compound, space group, case, theory, result, experiment
F6MgSi, R-3, -, r²SCAN+rVV10, crystallographic density Dx 3.21 g/cm³; ΔE vs. competing phases -73 meV/atom; energy of cohesion 5.14 eV per atom, -
Sc5Te2, C2/m, -, r²SCAN+rVV10, crystallographic density Dx 4.85 g/cm³; ΔE vs. competing phases 78 meV/atom; energy of cohesion 4.46 eV per atom; electronic density of states at the Fermi level N(EF) 0.59 per eV per atom, -
Cd16FeN32Si15, P1, -, r2SCAN, crystallographic density Dx 5.92 g/cm³; ΔE vs. competing phases 49 meV/atom; energy of cohesion 4.49 eV per atom, -
Cr3MnV6, P2_1/m, spin-unpolarized, r2SCAN, crystallographic density Dx 7.01 g/cm³; energy of cohesion 4.17 eV per atom; electronic density of states at the Fermi level N(EF) 0.871 per eV per atom, -
CaCrFeLaO6, Pc, -, r2SCAN, crystallographic density Dx 5.62 g/cm³; ΔE vs. competing phases 31 meV/atom; energy of cohesion 5.85 eV per atom, -
BiZrO4, P-1, -, r²SCAN+D4, crystallographic density Dx 7.71 g/cm³; ΔE vs. competing phases 45 meV/atom, -
Fe7Co2, P-3m1, -, r²SCAN+rVV10, crystallographic density Dx 8.28 g/cm³; ΔE vs. competing phases 10 meV/atom; energy of cohesion 5.05 eV per atom; electronic density of states at the Fermi level N(EF) 0.32 per eV per atom, -
Cd(H2PO3)2·H2O, P-1, -, r²SCAN+rVV10, crystallographic density Dx 3.00 g/cm³; ΔE vs. competing phases 9 meV/atom; energy of cohesion 4.11 eV per atom, -
FeSbZr, F-43m, -, r2SCAN, crystallographic density Dx 7.60 g/cm³; ΔE vs. competing phases 117 meV/atom; energy of cohesion 4.73 eV per atom; electronic density of states at the Fermi level N(EF) 0.38 per eV per atom, -
NiPr5Sb2, Pbam, -, r²SCAN+rVV10, crystallographic density Dx 7.04 g/cm³; ΔE vs. competing phases -12 meV/atom; electronic density of states at the Fermi level N(EF) 0.64 per eV per atom, -
CrGe2, P6_222, -, PBEsol, crystallographic density Dx 8.11 g/cm³; ΔE vs. competing phases 74 meV/atom, -
F30O6Te7, R-3, -, r²SCAN+rVV10, crystallographic density Dx 4.57 g/cm³; ΔE vs. competing phases 2 meV/atom; energy of cohesion 3.42 eV per atom, -
BeF5MnNa, P-1, -, r²SCAN+U, crystallographic density Dx 3.09 g/cm³; ΔE vs. competing phases 2 meV/atom, -
SSeW, P-3m1, -, optB86b-vdW, crystallographic density Dx 8.45 g/cm³; ΔE vs. competing phases 10 meV/atom, -
In3SbSe2, I4/mmm, -, r²SCAN+rVV10, crystallographic density Dx 6.73 g/cm³; ΔE vs. competing phases 64 meV/atom; energy of cohesion 3.13 eV per atom; electronic density of states at the Fermi level N(EF) 0.30 per eV per atom, -
AsO3Sc, R3m, -, r2SCAN, crystallographic density Dx 3.82 g/cm³; ΔE vs. competing phases 31 meV/atom, -
OsSbTe, P2_1/c, -, r2SCAN, crystallographic density Dx 10.82 g/cm³; ΔE vs. competing phases -2 meV/atom; energy of cohesion 4.44 eV per atom, "density = 10.96 g/cm³ (arsenopyrite type, 298 K, X-ray density)"
double perovskite AlCa2O6Ta, -, -, r2SCAN, crystallographic density Dx 5.76 g/cm³; ΔE vs. competing phases -31 meV/atom; energy of cohesion 6.64 eV per atom, -
AgSe8Sn4, R-3m, -, r²SCAN+rVV10, crystallographic density Dx 5.98 g/cm³; ΔE vs. competing phases 2 meV/atom; energy of cohesion 3.39 eV per atom; electronic density of states at the Fermi level N(EF) 0.15 per eV per atom, -
AgZnGaTe3, Cm, -, r²SCAN+rVV10, crystallographic density Dx 5.87 g/cm³; ΔE vs. competing phases 17 meV/atom; energy of cohesion 2.93 eV per atom, -
CTi16, P-3m1, spin-unpolarized, r2SCAN, crystallographic density Dx 4.55 g/cm³; energy of cohesion 4.96 eV per atom; electronic density of states at the Fermi level N(EF) 0.668 per eV per atom, -
AgSb2Te3Cl, P21/m, -, r²SCAN+rVV10, crystallographic density Dx 6.31 g/cm³; ΔE vs. competing phases 27 meV/atom; energy of cohesion 2.79 eV per atom, -
Mo5Nb, Cmmm, -, r2SCAN, crystallographic density Dx 9.92 g/cm³; ΔE vs. competing phases 0 meV/atom; energy of cohesion 5.83 eV per atom; electronic density of states at the Fermi level N(EF) 0.49 per eV per atom, -
Ta12Al3C8, P63/mcm, -, r2SCAN, crystallographic density Dx 12.85 g/cm³; ΔE vs. competing phases -2 meV/atom; energy of cohesion 7.94 eV per atom; electronic density of states at the Fermi level N(EF) 0.21 per eV per atom, -
Gd2O2(CO3), Cmcm, -, r2SCAN, crystallographic density Dx 6.67 g/cm³; ΔE vs. competing phases -38 meV/atom; energy of cohesion 6.72 eV per atom, -
Sc6N5H, C2/m, -, r2SCAN, crystallographic density Dx 4.11 g/cm³; ΔE vs. competing phases 3 meV/atom; energy of cohesion 6.12 eV per atom; electronic density of states at the Fermi level N(EF) 0.23 per eV per atom, -
Ca24MnO36Ru5, P-3, -, r2SCAN, crystallographic density Dx 4.19 g/cm³; ΔE vs. competing phases 15 meV/atom; energy of cohesion 5.56 eV per atom, -
AlHf4N2, Cmcm, -, PBEsol, crystallographic density Dx 12.27 g/cm³; ΔE vs. competing phases 59 meV/atom; electronic density of states at the Fermi level N(EF) 0.36 per eV per atom, -
Cu3SSe2TaTe, Cm, -, r2SCAN, crystallographic density Dx 6.18 g/cm³; ΔE vs. competing phases 0 meV/atom; energy of cohesion 4.30 eV per atom, -
HfLi2O3, Cmmm, -, r2SCAN, crystallographic density Dx 6.30 g/cm³; ΔE vs. competing phases -20 meV/atom; energy of cohesion 6.01 eV per atom, "HfLi2O3 (Cc): density = 6.54 g/cm³ (directly measured, not X-ray density)"
Bi2O9SrTa2, I4/mmm, -, r2SCAN, crystallographic density Dx 8.93 g/cm³; ΔE vs. competing phases 21 meV/atom; energy of cohesion 6.00 eV per atom, Bi2O9SrTa2 (Cmc21): density = 8.801 g/cm³ (from XRD lattice parameters)
Ag8Pt, I4/mmm, -, r2SCAN, crystallographic density Dx 11.51 g/cm³; ΔE vs. competing phases 9 meV/atom; energy of cohesion 3.20 eV per atom; electronic density of states at the Fermi level N(EF) 0.25 per eV per atom, -